{"compound": "single-layer MoSSe (S side down) on a VTe2 electrode", "method": "r2SCAN+rVV10", "unrelaxed interfacial cleavage energy [J m⁻²]": 0.291, "interface distance d [Å]": 3.502, "contact work function [eV]": 4.833, "change in vacuum level upon adsorption of the 2D material [eV]": -0.587}
{"compound": "single-layer SnSe on a NbS2 electrode", "method": "r2SCAN+rVV10", "unrelaxed interfacial cleavage energy [J m⁻²]": 0.486, "interface distance d [Å]": 2.961, "contact work function [eV]": 6.270, "change in vacuum level upon adsorption of the 2D material [eV]": -1.357}